First-principles data

We ran Stillinger-Weber (force field) on ordered Cd<sub>0.5</sub>Zn<sub>0.5</sub>S<sub>0.5</sub>Se<sub>0.5</sub> in P3m1 (+3.6% axial strain in the [0001] direction) and found that its lowest zone-center optical phonon frequency (negative if imaginary) is 92.45 cm-1.